DFT results

According to r2SCAN, the Al vacancy in sapphire (aluminum(III) oxide) (M_tot = 3 μ_B at q = +2, M_tot = 2 μ_B at q = +1) (remark: the same atoms are lower as another defect; the spin is unsure; such energies were too low in their lab check) has an Eem for electron capture at q = +2 (vertical, if radiative) of 6.19 eV and a vertical optical transition energy for hole ionization at q = +2 of 0.96 eV.

According to LAK, substitutional Al at the Hf site in an amorphous HfO2 stack between TiN(001) electrodes with 5.2 extra O/nm² (interface #2, 9.4 Å from the electrode's outermost atomic layer, in amorphous HfO2, CN = 7 (O), 8.6×10¹³/cm²) (remark: one site in one model) has a charge state q(EF = EF,electrode) of -1 e, a defect-induced gain in Bader electrons of the electrode of -0.35 and an aluminum Bader charge of 2.59 e.

According to RPBE + defect scattering theory, interstitial N in Al2Ca [Fd-3m] (remark: not checked against measurements) has a residual resistivity increase per at.% of defects, dilute limit of 15.2 μΩ cm per at.%.

According to rev-vdW-DF2//r2SCAN+rVV10, the reaction H* + H* → H2(g) (recombinative desorption) at the two atoms of one dimer (Si-H and Si-H) on otherwise clean silicon(001)-2×1 with one phosphorus atom in the nearest like top site not bonded to the site (periodic surface cell, 2.36 nm²) (remark: r2SCAN+rVV10 missed its lab check on barriers) has an E_act of 2.41 eV and a reverse barrier from the adsorbed products of 0.61 eV.

According to a mean-field microkinetic model on r2SCAN+rVV10//rev-vdW-DF2 (worse than guessing on published processes), thermal ALD of NiSi2 on Si-terminated NiSi2(111) from NiCp2, then Si2Cl6, then H2 (doses: 10 Pa for 2 s then 100 Pa for 10 s then 100 Pa for 10 s, with 5 s purges) (remark: this model missed its lab check; growth from the precursor alone may be false; the model has no sink for the precursor's carbon, so any that stays limits growth; saturation is unsure, as dense layers rebuild the surface; self-limited growth, off the film's composition) has a net Ni deposition per ALD cycle at 400 °C of 0.16 atoms/nm² and a net Si deposition per ALD cycle at 400 °C of 0.058 atoms/nm².

At the r2SCAN + one-dimensional multiphonon theory with HSE06 coupling level, Ni on Hf's site in monoclinic HfO2 [P21/c] (net spin 1 μB at charge -1 and 2 μB at charge -2) (remark: the spin is unsure; the host also self-traps holes; from an extrapolated curve; near or past the s-wave limit, so it only shows fast capture; depends on where the coupling is taken; such values missed their lab check badly, and real capture can be far faster) shows a direct multiphonon hole capture cross-section at room temperature, charge state -2 of 6.4e-14 cm².

At the r2SCAN level, an N dangling bond (backed by two Si and one Ga) near the interface of Si3N4 on the polar faces of GaN (1.5 Å into the amorphous Si3N4 from interface 1, the Ga face, (0001), of GaN against Si3N4, total charge 0, reaction: N-H + H′2 → N-H′ + HH′) (remark: one path at one site in one model; not checked against measurements) shows an activation energy of the forward reaction of 1.45 eV, an energy of the transition state relative to the final state of 1.45 eV and a reaction energy (negative = exothermic) of 0.00 eV.

At the rev-vdW-DF2 level, the reaction Ru(Me-amd)2* + O* → Ru(CH3NC(CH2)NCH3)(Me-amd)* + OH* on Ru(10-11) (Me-amd: N,N'-dimethylacetamidinate) (remark: this method puts whole depositions too far uphill) shows a reaction energy with each species adsorbed separately of 0.14 eV.

At the DD-PBE0 level, O-site F in amorphous Ga-Zn mixed oxide ([Ga]:[Zn] = 1:1) (O site originally coordinated by two Ga at 1.92 and 1.96 Å and two Zn at 2.00 and 2.21 Å) (remark: a learned potential made the glass; not checked against measurements; one site in one model; the ion has left its site, so it's more like an interstitial near a neutral vacancy) shows a (1+/1-) transition level below the conduction band of 0.03 eV.

At the harmonic transition-state theory on rev-vdW-DF2 level, the reaction MoO2F2* + SiH3* → MoO2F* + SiH3F* on Mo(110) (remark: this method missed its lab check on barriers; only an estimate, as no saddle converged) shows a log10(kf/s⁻¹) at 200 °C, per site at unit coverages of 6.8, a log10(kf/s⁻¹) at 300 °C, per site at unit coverages of 7.8, a log10(kf/s⁻¹) at 400 °C, per site at unit coverages of 8.5 and a log10 of the site-normalized backward rate constant in s⁻¹ at unit coverages, 300 °C of 3.7.

According to r2SCAN+rVV10 with PBEsol's Born charges and ε∞, a rutile TiO2 supercell (8 formula units) containing 1 interstitial H plus 1 Al substituting for Ti ((101) film commensurately strained to a SnO2 substrate, minimum-energy configuration among those examined, P1, ideal rutile crystal axes, single domain, 0 K, all strains held constant) (remark: this method missed its lab check; for one orientation of the dopants; the cell is polar, so this may be a frozen ferroelectric's response; r2SCAN+rVV10 missed a lab check of how strain shifts anatase's soft mode; undoped rutile TiO2 comes out much too soft) has a field-induced polarization perpendicular to the film at 1 MV/cm, for the softer field polarity of 6.35 μC/cm² and an out-of-plane Wst at 1 MV/cm (softer field polarity) of 3.17 J/cm³.

According to binary-encounter-Bethe (BEB) theory on Hartree-Fock orbitals with an ωB97M-V threshold, gaseous SnH2(NMe3) (name: dihydrido(trimethylamine)tin) (remark: not checked against measurements) has an electron-impact total ionization cross section (TICS) at 50 eV of 15.3 Å², an electron-impact total ionization cross section (TICS) at 70 eV of 15.6 Å², an electron-impact total ionization cross section (TICS) at 100 eV of 14.8 Å², an electron-impact total ionization cross section (TICS) at 200 eV of 11.3 Å², an electron-impact total ionization cross section (TICS) at 500 eV of 6.47 Å² and an electron-impact total ionization cross section (TICS) at 1000 eV of 3.88 Å².